1. adsorbate-free Ru(0001) against model SiOCH (methylated a-SiO2, 2.8 Si-bound CH3 and 1.4 OH per square nanometre), initial uptake of tricarbonyl(trimethylenemethane)ruthenium after the inhibitor aniline (100 Pa; a full layer wherever it stays), precursor at 10 Pa: transition-state theory on optB88-vdW//r²SCAN+rVV10 (no better than guessing on published processes) (remark: r2SCAN+rVV10 missed its lab check on sticking probabilities; first steps on ideal surfaces, not a film's selectivity; one patch of a glass that a learned potential made; the limits are for a further step that takes 1 s or no time; the slab may have a lower form; this approach missed its lab check on selectivity; uptake on Ru(0001) may be too high; uptake on SiOCH is rough) lower bound on log10 of the ratio of uptake rates, Ru(0001) to SiOCH, at 250 °C 7.5, lower bound on log10 of the ratio of uptake rates, Ru(0001) to SiOCH, at 350 °C 7.0, orders of magnitude by which uptake on Ru(0001) is faster than on SiOCH at 250 °C, upper limit 9.1, orders of magnitude by which uptake on Ru(0001) is faster than on SiOCH at 350 °C, upper limit 10.5